{"formula": "CuNiIr", "sg": "I4mm", "xc": "HISS", "average DOS within approximately ±0.2 eV of the Fermi level [states/eV per atom]": 0.631, "avg. Fermi velocity vF [10⁵ m/s]": 4.226}
{"formula": "Au₂LaBaAs₂", "sg": "P3̄m1", "xc": "SCAN", "average DOS within approximately ±0.2 eV of the Fermi level [states/eV per atom]": 0.423}
{"formula": "Al₂Ni₂Ge", "sg": "P3̄m1", "xc": "DFT (PBEsol)", "average DOS within approximately ±0.2 eV of the Fermi level [states/eV per atom]": 0.259, "isotropic shear modulus μ (Hill approximation) [GPa]": 83.57, "Young's modulus E in the Hill approximation [GPa]": 211.1, "c11 [GPa]": 249.7, "c12 [GPa]": 118.3, "c13 [GPa]": 78.45}
{"formula": "ordered Mg₀.₅Zn₀.₅Hf", "sg": "P4mm", "xc": "r2SCAN meta-GGA", "average DOS within approximately ±0.2 eV of the Fermi level [states/eV per atom]": 0.601, "avg. Fermi velocity vF [10⁵ m/s]": 4.254, "direction-averaged Drude plasma frequency [eV]": 4.163, "unscreened plasma energy in the basal plane [eV]": 4.301, "Drude plasma frequency for light polarized along c [eV]": 3.871, "direction-averaged ρλ [10⁻¹⁶ Ω m²]": 14.60}
{"formula": "B₃N₂As", "sg": "P3m1", "xc": "WC", "average DOS within approximately ±0.2 eV of the Fermi level [states/eV per atom]": 0.083}
{"formula": "AgNiTi₄", "sg": "Cmmm", "xc": "HSE06 hybrid DFT", "average DOS within approximately ±0.2 eV of the Fermi level [states/eV per atom]": 0.428, "isotropic shear modulus μ (Hill approximation) [GPa]": 60.63, "Young's modulus E in the Hill approximation [GPa]": 158.5, "polycrystalline Poisson's ratio ν (Hill average)": 0.307, "isotropic aggregate VP [km s⁻¹]": 5.895, "vt (polycrystal) [km s⁻¹]": 3.109}
{"formula": "Al₃Pd₂IrY₃", "sg": "P6̄2m", "xc": "HSE06 hybrid DFT", "average DOS within approximately ±0.2 eV of the Fermi level [states/eV per atom]": 0.504}
{"formula": "AgNb₈", "sg": "I4/mmm", "case": "+0.5% isotropic strain within the (001) plane", "xc": "DFT (PBEsol)", "average DOS within approximately ±0.2 eV of the Fermi level [states/eV per atom]": 0.961, "strain energy per atom [meV atom⁻¹]": 0.725, "average in-plane stress (tensile positive) [GPa]": 1.211}